Computed values

With DFT (PBEsol), we obtain for a (100)-cut slab of GeSiW (about 8 Å thick, with Pd for the outermost Ge) a work function of 4.70 eV.

With MACE-MPA-0+D3(BJ) (machine-learned potential), we obtain for ordered Mg₀.₂₅Zn₀.₆₂₅Cd₀.₁₂₅O [No. 6] a transverse speed of sound in a polycrystal of 2.675 km/s and an elastic Debye temperature of 386.1 K.

Calculations on a (0001) slab of hcp metallic lead (11.9 Å film) with MEAM (force field) yield a surface energy of 0.35 J/m². When Pb (fcc, Fm-3m) is measured, the mean surface energy is 0.56 J/m².

With PW91, we obtain for a neutral lithium vacancy (V_Li) in CLi [No. 71] (under -1% of biaxial strain in the (001) plane, 64-atom cell) (remark: doubtful: the run may have ended in a false, metastable or unconverged electronic or spin state) a net spin moment of the cell of 0.299 μB and a largest spin moment on one atom of 0.044 μB.

Calculations on a two-dimensional crystal of 4H-tin(IV) sulfide (2 layers) with PBEsol+D3(BJ) (remark: doubtful) yield an electron affinity of 5.28 eV. As measured, SnS2 (P-3m1) has an electron affinity of 4.24 eV.

With PBE+D3(BJ), we obtain for a neutral hydrogen vacancy (V_H) in CdH₂O₂ [No. 164] (30-atom cell, from the pure elements) a formation energy of 2.86 eV.

With DFT (PBEsol), we obtain for a (100)-cut slab of Al₂Cd (about 7 Å thick ({110} on the underlying cubic axes)) a work function of 4.06 eV.

Calculations on ordered Mg₀.₅Zn₀.₅O [No. 8] with DFT (r2SCAN) yield a lattice constant a of 10.68 Å, a lattice constant b of 3.233 Å, a lattice constant c of 9.076 Å and a β of the conventional cell of 115.1 °.

With rev-vdW-DF2, we obtain for ordered Hf₀.₅Zr₀.₅SnS₄ [No. 6] a hole mass (harmonic mean over directions) of 0.559 m_e.

With DFT (PBEsol), we obtain for a (100) slab of PdPtSi [No. 119] (8.0 Å film) a work function of 5.07 eV.

With LDA+U, we obtain for Mo2WO9 [Cmmm] a volume of 14.7 Å³ per atom.

Calculations on a two-dimensional crystal of NbOI₂ (niobium oxide diiodide) [No. 5] (1 layer) with HSE06@PBE yield an ionization energy of 5.51 eV.

With optB86b-vdW, we obtain for a (111) slab of L12 AgAu₃ [No. 221] (9.4 Å film) (remark: doubtful: it includes the strain energy of another functional's geometry) a surface energy of 1.12 J/m².

Calculations on a neutral oxygen interstitial (Oᵢ) in MgCN₂ (magnesium cyanamide) [No. 166] (32-atom cell, from the pure elements) with DFT (r2SCAN) yield a formation energy of 1.61 eV.

Calculations on a two-dimensional crystal of ScCl₃ (scandium(III) chloride) with DFT (PBEsol) (remark: doubtful: it includes the strain energy of another functional's geometry) yield a formation energy of -2.21 eV per atom.

Calculations on a (112̄0) slab of C₂SiW [No. 160] (6.2 Å film) with DFT (PBEsol) (remark: doubtful: the gap is so narrow that the bands may be crossed or inverted) yield a theoretical band gap of 0.08 eV.

With SCAN, we obtain for a neutral lithium-on-niobium antisite (Li_Nb) in ordered LiTa₀.₅Nb₀.₅O₃ [No. 146] (40-atom cell, from the pure elements) (remark: doubtful: it includes the strain energy of another functional's geometry) a formation energy of 13.64 eV.

Calculations on N substituting for O (next to 2 Ta) in Ba2HfTaO6 [P4/mmm] (3.33% N) with DFT (PBE) yield a lattice constant a of 4.162 Å, a lattice constant c of 8.303 Å, a mean distance from the doped site to its 2 nearest neighbours of 1.993 Å and a change in volume per atom of 0.153 %.

With DFT (PBE), we obtain for CuSnAs2 [I-42d] a volume of 24.7 Å³ per atom.

Calculations on lutetium at the silver position (Lu_Ag) in Heusler Ag₂InLi (1 in 16) with vdW-DF-C09 (remark: doubtful: it includes the strain energy of another functional's geometry) yield a substitution energy of 0.52 eV.

With DFT (PBEsol), we obtain for a (111) slab of PdPt₃ [No. 221] (11.4 Å film) a density of states within about 0.2 eV of the Fermi level of 1.978 states/eV per atom.

With DFT (PBEsol), we obtain for a (110) slab of AgSn₂ [No. 139] (9.1 Å film) a work function of 4.31 eV.

Calculations on Si substituting for Ga (next to 4 Bi) in InGa2SbBi2 [P3m1] (1 in 8) with DFT (PBEsol) yield a substitution energy of 0.93 eV.

Calculations on the (10-10) surface of SrAg4Sb2 [R-3m] (4.1 Å film) with DFT (PBEsol) yield a surface energy of 0.84 J/m².